Calculated properties

compound & space group & case & method & remark & result \\
\hline
Mo(110)/a-SiO$_2$/Mo(110) MIM structure with 1.8 added oxygen atoms per nm² & - & O atom (bonded to 1 Si at 1.57 Å and 1 Mg at 1.84 Å with an angle of 123°; bonded to the added Mg; 4.6 Å into the amorphous SiO2 from the electrode's outer plane) at Mg on Si's site (3.2 Å into the amorphous SiO2 from the electrode's outer plane) in a stack & PBEsol ΔSCF on r2SCAN geometries & atoms' shifts narrowly missed their lab check; one small model of the interface; the stack has a lower, rebuilt form; includes a wider rearrangement of the stack; the shift's zero is unsure by a few tenths of an eV & shift in the oxygen 1s core-electron binding energy from its mean between 3 and 5.5 Å from the metal in defect-free amorphous SiO$_2$ -1.71 eV; initial-state contribution to the O 1s core-level shift relative to the average line 3 to 5.5 Å from the metal in defect-free amorphous SiO$_2$ -1.80 eV; O 1s ΔBE, final-state part (ref. mean line 3–5.5 Å from the metal in defect-free a-SiO$_2$) 0.09 eV \\
the reaction Ir(CH2CHCHCH2)(Cp)* + O* → Ir(CH2CHCCH2)(Cp)* + OH* on Ir(211) & - & - & r2SCAN+rVV10//rev-vdW-DF2 & the same calculation in rev-vdW-DF2 missed its lab check; the barrier may be far too high, as the path may not begin at the reactant's lowest pose & activation energy relative to the separately adsorbed reactants 1.83 eV \\
splitting of surface-bound SiCl$_4$ into surface-bound SiCl$_3$ and Cl on the Ni/Si-terminated (111) face of NiSi already carrying 2.6 PF$_3$ adsorbates per square nanometer & - & 1.16 nm² cell & harmonic transition-state theory on r2SCAN+rVV10//rev-vdW-DF2 & the same calculation in rev-vdW-DF2 missed its lab check on clean surfaces' barriers; may be too fast, as any rise to the separated fragments isn't counted & log10 k$_{fwd}$ (s⁻¹) at 200 °C 3.7; log10 k$_{fwd}$ (s⁻¹) at 300 °C 5.1; log10 k$_{fwd}$ (s⁻¹) at 400 °C 6.1; log10 of the probability of reaction per impinging gas molecule at 300 °C, provided the layer does not block it -7.2 \\
clean Mo(110) surface & - & F atom (bonded to C, and to Mo of the surface; F-C 1.45 Å, F-surface Mo 2.34 Å; one of 2 alike) of intact adsorbed hexafluorobutadiene, coverage 0.89 per nm² & RPBE ΔSCF on r2SCAN+rVV10 geometries & not checked against measurements; at best metastable, as a reacted form is lower & ΔE$_B$(F 1s) + Φ(adsorbate-free surface), relative to gaseous C$_4$F$_6$ F bonded to C at 1.31 Å -4.33 eV \\
a free-standing (001) film of 6 cation layers cut from monoclinic (P21/c) ZrO2 & - & 2×1 cell, bare, doped with 2 La for Zr and 1 O vacancy per 54 Å² cell, dopants in the middle layers & r2SCAN+rVV10 & not checked against measurements; the doped film is only metastable & mean effective coordination number (ECoN) of La 7.15; average length of the bonds formed by lanthanum 2.452 Å; mean net atomic charge of La from Bader analysis 2.17 e; shortest La–La distance 5.01 Å; shortest La–V_O distance 2.22 Å; mean per-bond change in bond vector at large distances from the dopants 0.15 Å \\
pristine α-Al$_2$O$_3$(0001) & - & Si atom (in C6H16NSi; bonded to 2 H and N, and to 2 O of the surface) of the adsorbed product of the step SiH3* → SiH2* + H* (earlier: SiH3(NiPr2) dissociates at its bond to NiPr2), coverage 0.73 per nm² & PBEsol ΔSCF on r2SCAN+rVV10 geometries & its lab check passed, but had no case like this; the product may have lower forms & Si 2p3/2 BE (vs. E$_{vac}$ of the adsorbate-free surface, one-point calibration to experiment) 106.09 eV \\
vacancy diffusion on the O sublattice along the (100) twin boundary of monoclinic ZrO$_2$ & - & charge +2 & r2SCAN meta-GGA & this method missed its lab check; no finite-size charge correction & activation energy for migration along [010] 0.84 eV; activation energy for migration along [001] 0.69 eV; lowest-direction migration energy relative to bulk -0.01 eV \\
ZrSiO4 & I41/amd & interstitial Pd & r2SCAN meta-GGA & - & Bader charge of the Pd atom in charge state +4 1.40 e; Bader charge of the Pd atom in charge state +3 1.14 e; Bader charge of the Pd atom in charge state +1 0.47 e; Bader charge of the Pd atom in charge state 0 -0.02 e; Bader charge of the Pd atom in charge state -2 -0.71 e; Bader charge of the Pd atom in charge state -3 -0.82 e \\